Calculated properties

When a substitutional P impurity at the C site in H6CdI2C2N2O2 [P-1] (1 in 4) is calculated with rMS-RPBEl, the theoretical widest gap near the Fermi level is 1.288 eV and the theoretical gap between filled and empty levels is 1.288 eV. We ran OFR2 on Ca5 Zn3 [Fmmm] and found that its density of states within about 0.4 eV of the Fermi level is 0.857 states/eV per atom. When CsRb2I3Br6 [C2/m] is calculated with PET-OMat-S (machine-learned potential), the volume is 42.2 Å³/atom. When Al4 In1 N5(100) surface [I-4] (7.1 Å film) is calculated with HISS (remark: doubtful: it includes the strain energy of another functional's geometry), the surface energy is 3.74 J/m2. When Co1 Ni2 Pt1(100) surface [I-4m2] (7.2 Å film) is calculated with DFT-r2SCAN, the work function is 4.89 eV. We ran DFT-HSE06 on the neutral P self-interstitial in Li1 P1 Sr1 [P6_3/mmc] (24-atom cell) and found that its theoretical widest gap near the Fermi level is 1.551 eV and its theoretical gap between filled and empty levels is 0.000 eV. We ran PET-MAD-S 1.6 (machine-learned potential) on Ge2 La1 Pt1 [Cmcm] and found that its formation energy is -0.99 eV/atom. We ran rMS-RPBEl on Cd1 Sb1 Tl1(010) surface [Pnma] (9.9 Å film) and found that its theoretical smallest direct gap is 0.663 eV. When Co2 Ga4 Ru1 [I4/mmm] is calculated with DFT-PBEsol, the magnetic moment is 0.06 μB/atom. We ran DFT-r2SCAN on PdPtNi2Si2 [P21/m] and found that its density of states within about 0.4 eV of the Fermi level is 0.184 states/eV per atom. When a substitutional Pb impurity at the Sr site (10-fold site) in O3 Ru1 Sr1 [C222_1] (1 in 8) is calculated with DFT-PBEsol, the density of states within about 0.4 eV of the Fermi level is 0.600 states/eV per atom. When Cs5CuSb2 [R-3m] is calculated with DFT-r2SCAN, the hole mass (harmonic mean over directions) is 0.928 m_e. When Cs2 Mn1 Sn1 Te4(001) surface [Fddd] (6.3 Å film) is calculated with HISS, the ionization potential is 5.06 eV. When La6InPb2 [P-62m] is calculated with DFT-r2SCAN, the density of states within about 0.4 eV of the Fermi level is 1.293 states/eV per atom. We ran DFT-HSE06 on a substitutional Ti impurity at the Sc site (site 3 of 3) in In1 N2 Sc1 [P1] (1 in 6) and found that its theoretical widest gap near the Fermi level is 2.531 eV and its theoretical gap between filled and empty levels is 0.000 eV. When Sc substituting for Y (8-fold site) in Y3SbO7 [Cmcm] (1 in 12) is calculated with PET-OMat-S (machine-learned potential), the substitution energy is 1.11 eV. When cubic perovskite SrSiO3 is calculated with DFT-PBEsol, the lattice constant a is 3.652 Å. We ran DFT-PBEsol on a (10-10) slab of C3 Nb4 V2 (about 9 Å thick ({11-20} on the underlying hexagonal axes), with Ta for the outermost Nb) and found that its magnetic moment is 0.06 μB/atom. We ran r2SCAN+rVV10 on Br6 Rb2 Zr1(111) surface [Fm-3m] (18.4 Å film) and found that its surface energy is 0.15 J/m2. When a substitutional Ga impurity at the Pt site in Al2 Cu2 Pt1 Rh1 Ti2 [P-4m2] (1 in 4) is calculated with DFT-r2SCAN, the density of states within about 0.4 eV of the Fermi level is 0.466 states/eV per atom. We ran DFT-HSE06 on marcasite-type NiSe2(100) surface [Pnnm] (7.3 Å film) and found that its work function is 5.06 eV. We ran rVV10 on the neutral S vacancy (site 2 of 3) in In8 S3 Se3 Te2 [Pm] (32-atom cell, from the pure elements) and found that its formation energy is 2.47 eV. We ran rVV10 on a substitutional Br impurity at the I site in Cl1 Cr2 I1 Se2 [Pmm2] (1 in 4) and found that its net spin moment of the cell is 24 μB and its largest spin moment on one atom is 2.915 μB. When Mo9 Nb2 Ta1 [Immm] is calculated with r2SCAN+SOC, the density of states within about 0.4 eV of the Fermi level is 0.491 states/eV per atom.